First-principles data

HfZr2SeSTe4 (Cm) by MACE-MPA-0 (machine-learned potential) (remark: doubtful: it includes the strain energy of another functional's geometry) -> E$_{form}$ -1.06 eV/atom
Ag2CdSiSeTe3 (Cm) by HSE06 -> E$_{form}$ -0.32 eV/atom
Nb2Ir2GaBi (I-42d) by HSE06 -> E$_{form}$ -0.57 eV/atom
SrLaGa2 (P21/m) by r2SCAN -> E$_{form}$ -0.60 eV/atom
AgPd$_{2}$IrO$_{6}$ (R3) by optB86b-vdW -> E$_{form}$ -0.53 eV/atom
Ga$_{9}$Ca$_{2}$Sr (R-3m) by HSE06 -> E$_{form}$ -0.34 eV/atom
GaAlPd$_{4}$S$_{6}$ (P1) by PET-MAD-S 1.6 (machine-learned potential) -> E$_{form}$ -0.60 eV/atom
Y$_{4}$SiPTeSe (P2/m) by LDA (remark: doubtful: it includes the strain energy of another functional's geometry) -> E$_{form}$ -1.51 eV/atom
Al$_{6}$Cu$_{2}$Ru (P-3m1) by optB88-vdW (remark: doubtful: it includes the strain energy of another functional's geometry) -> E$_{form}$ -0.28 eV/atom
Ti2Fe (I4/mmm) by rMS-RPBEl (remark: doubtful: it includes the strain energy of another functional's geometry) -> E$_{form}$ -0.23 eV/atom
SnPbTi2O6 (I4mm) by r2SCAN -> E$_{form}$ -2.54 eV/atom
Hf$_{2}$ZrS$_{6}$ (P-31m) by rev-vdW-DF2 -> E$_{form}$ -1.72 eV/atom
FeCo3Ni3 (R3m) by r2SCAN -> E$_{form}$ 0.01 eV/atom
Bi$_{2}$CaF$_{8}$ (I4/mmm) by PBEsol -> E$_{form}$ -2.80 eV/atom
Sn$_{7}$Au$_{2}$Ni$_{4}$ (C2/m) by optPBE-vdW (remark: doubtful: it includes the strain energy of another functional's geometry) -> E$_{form}$ -0.16 eV/atom
PbZn2CdSSe3 (Pmm2) by PBEsol -> E$_{form}$ -0.50 eV/atom
Na4MoN2S2 (P-1) by GAM (remark: doubtful: it includes the strain energy of another functional's geometry) -> E$_{form}$ -0.51 eV/atom
Pt$_{3}$Fe$_{2}$ (Fdd2) by HSE06 (remark: doubtful: it includes the strain energy of another functional's geometry) -> E$_{form}$ -0.42 eV/atom
Al$_{7}$Ta$_{6}$ (R-3m) by r2SCAN -> E$_{form}$ -0.31 eV/atom
NbTe$_{2}$ (P6$_{3}$/mmc) by r2SCAN+D3(BJ) -> E$_{form}$ -0.52 eV/atom
MgZn3Se3Te (R3m) by PET-MAD-S 1.6 (machine-learned potential) -> E$_{form}$ -0.92 eV/atom
Al$_{2}$Ga$_{4}$P$_{4}$SbAs (Cmmm) by HSE06 (remark: doubtful: it includes the strain energy of another functional's geometry) -> E$_{form}$ -0.01 eV/atom
InZnSr$_{4}$ (P4/mmm) by PBEsol -> E$_{form}$ -0.22 eV/atom
In$_{3}$ScY$_{2}$Se$_{6}$ (C2/m) by LDA (remark: doubtful: it includes the strain energy of another functional's geometry) -> E$_{form}$ -1.23 eV/atom
RbCdSbBr₅Cl (P1) by rSCAN (remark: doubtful: it includes the strain energy of another functional's geometry) -> E$_{form}$ -1.24 eV/atom
ordered InTe$_{0.5}$S$_{0.5}$ (Ima2) by LDA -> E$_{form}$ -0.35 eV/atom
In2Al5GaSb2As6 (Fmm2) by HSE06 -> E$_{form}$ -0.45 eV/atom
AlFe$_{2}$Hf (P4/mmm) by r2SCAN (remark: doubtful: the run may have ended in a false, metastable or unconverged electronic or spin state) -> E$_{form}$ -0.14 eV/atom
Al$_{3}$Ni$_{2}$Ru$_{4}$Ti$_{2}$Si (I4mm) by PET-OMat-S (machine-learned potential) -> E$_{form}$ -0.67 eV/atom
ZnMg$_{7}$SeTe$_{7}$ (Pmm2) by PET-OMat-S (machine-learned potential) -> E$_{form}$ -0.86 eV/atom
Pb$_{6}$Se$_{5}$Te (P-3m1) by r2SCAN -> E$_{form}$ -0.65 eV/atom
Cs3IrF6 (C2/m) by PBEsol -> E$_{form}$ -2.26 eV/atom